Computed values

As measured, SiO2 (amorphous) has an electron affinity of 0.9 eV (300 K, approximate). Within HSE, the (11-2) face of silica (space group C2/c) (outermost layer O, subsurface O, from the bulk band edges) is found to have an E<sub>vac</sub> − E<sub>CBM</sub> of 2.03 eV.